When BiRuO4 (Cmcm) is calculated with r2SCAN shifted to the HSE06 gap, the long-wavelength refractive index is 3.08, the electronic dielectric constant is 9.49, the index of refraction at 589 nm is 3.97, the optical birefringence (λ → ∞) is 0.378, the birefringence at 589 nm is 0.847 and the energy at which direct absorption first reaches 1 per micrometre is 2.23 eV.
When orthorhombic La1 N3 Np1 (No. 62) is calculated with r2SCAN shifted to the HSE06 gap, the long-wavelength refractive index is 3.07, the electronic dielectric constant is 9.40, the index of refraction at 589 nm is 3.51, the optical birefringence (λ → ∞) is 0.109, the birefringence at 589 nm is 0.148 and the energy at which direct absorption first reaches 1 per micrometre is 2.27 eV.
We ran r2SCAN+rVV10 shifted to the HSE06 gap on Cd2TeSe (P-4m2) and found that its long-wavelength refractive index is 2.60, its electronic dielectric constant is 6.78, its index of refraction at 589 nm is 2.81, its optical birefringence (λ → ∞) is 0.007, its birefringence at 589 nm is 0.043 and its energy at which direct absorption first reaches 1 per micrometre is 1.40 eV.
When triclinic Ag5 F8 K1 (No. 1) is calculated with r2SCAN shifted to the HSE06 gap, the long-wavelength refractive index is 2.41, the electronic dielectric constant is 5.81, the index of refraction at 589 nm is 1.47, the optical birefringence (λ → ∞) is 1.098, the birefringence at 589 nm is 0.210 and the energy at which direct absorption first reaches 1 per micrometre is 1.17 eV.
When monoclinic O7 Pb1 Rb2 Si2 (No. 15) is calculated with r2SCAN shifted to the HSE06 gap, the long-wavelength refractive index is 1.76, the electronic dielectric constant is 3.09, the index of refraction at 589 nm is 1.79, the optical birefringence (λ → ∞) is 0.012, the birefringence at 589 nm is 0.014 and the Abbe coefficient is 31.
When monoclinic Cl4 Gd4 Os1 (No. 15) is calculated with r2SCAN+rVV10 shifted to the HSE06 gap, the long-wavelength refractive index is 2.97, the electronic dielectric constant is 8.80, the index of refraction at 589 nm is 3.49, the optical birefringence (λ → ∞) is 0.216, the birefringence at 589 nm is 0.818 and the energy at which direct absorption first reaches 1 per micrometre is 1.16 eV.
We ran r2SCAN+rVV10 shifted to the HSE06 gap on triclinic tin(IV) dichloride difluoride (No. 2) and found that its long-wavelength refractive index is 1.65, its electronic dielectric constant is 2.73, its index of refraction at 589 nm is 1.68, its optical birefringence (λ → ∞) is 0.181, its birefringence at 589 nm is 0.201 and its Abbe coefficient is 35.
We ran r2SCAN+rVV10 shifted to the HSE06 gap on orthorhombic Br2 Ca3 Ge1 (No. 71) and found that its long-wavelength refractive index is 2.80, its electronic dielectric constant is 7.82, its index of refraction at 589 nm is 3.05, its optical birefringence (λ → ∞) is 0.336, its birefringence at 589 nm is 0.647 and its energy at which direct absorption first reaches 1 per micrometre is 0.79 eV.
We ran r2SCAN+U shifted to the HSE06 gap on monoclinic Na4 Ni1 O6 Ru1 (No. 5) and found that its long-wavelength refractive index is 2.36, its electronic dielectric constant is 5.56, its index of refraction at 589 nm is 3.30, its optical birefringence (λ → ∞) is 0.411, its birefringence at 589 nm is 1.782 and its energy at which direct absorption first reaches 1 per micrometre is 2.05 eV.
We ran r2SCAN shifted to the HSE06 gap + SOC on trigonal At3 Cs1 K2 (No. 164) and found that its long-wavelength refractive index is 1.84, its electronic dielectric constant is 3.37, its index of refraction at 589 nm is 1.91, its optical birefringence (λ → ∞) is 0.007, its birefringence at 589 nm is 0.009 and its Abbe coefficient is 14.
When hexagonal In1 Rb1 S4 Sc2 (No. 187) is calculated with r2SCAN shifted to the HSE06 gap, the long-wavelength refractive index is 2.60, the electronic dielectric constant is 6.75, the index of refraction at 589 nm is 2.85, the optical birefringence (λ → ∞) is 0.002, the birefringence at 589 nm is 0.016 and the energy at which direct absorption first reaches 1 per micrometre is 2.92 eV.
We ran r2SCAN+U+rVV10 shifted to the HSE06 gap on rhombohedral Bi1 Br8 Cs1 Mn2 (No. 155) and found that its long-wavelength refractive index is 1.99, its electronic dielectric constant is 3.96, its index of refraction at 589 nm is 2.08, its optical birefringence (λ → ∞) is 0.091, its birefringence at 589 nm is 0.116 and its Abbe coefficient is 13.
When trigonal Ac1 Cr1 O6 Pu1 (No. 163) is calculated with r2SCAN shifted to the HSE06 gap, the long-wavelength refractive index is 2.32, the electronic dielectric constant is 5.36, the index of refraction at 589 nm is 2.86, the optical birefringence (λ → ∞) is 0.371, the birefringence at 589 nm is 0.912 and the energy at which direct absorption first reaches 1 per micrometre is 2.00 eV.
We ran r2SCAN+rVV10 shifted to the HSE06 gap on trigonal Br9 Ge2 Hg1 Rb3 (No. 164) and found that its long-wavelength refractive index is 2.59, its electronic dielectric constant is 6.72, its index of refraction at 589 nm is 1.60, its optical birefringence (λ → ∞) is 0.063, its birefringence at 589 nm is 0.187 and its energy at which direct absorption first reaches 1 per micrometre is 1.35 eV.
When monoclinic Ba3 Fe1 Nb2 O9 (No. 12) is calculated with r2SCAN+U shifted to the HSE06 gap, the long-wavelength refractive index is 2.23, the electronic dielectric constant is 4.95, the index of refraction at 589 nm is 2.37, the optical birefringence (λ → ∞) is 0.038, the birefringence at 589 nm is 0.087 and the energy at which direct absorption first reaches 1 per micrometre is 2.31 eV.
When tetragonal NaCmNb4O12 (No. 139) is calculated with r2SCAN shifted to the HSE06 gap, the long-wavelength refractive index is 2.24, the electronic dielectric constant is 5.01, the index of refraction at 589 nm is 2.33, the optical birefringence (λ → ∞) is 0.010, the birefringence at 589 nm is 0.005 and the Abbe coefficient is 18.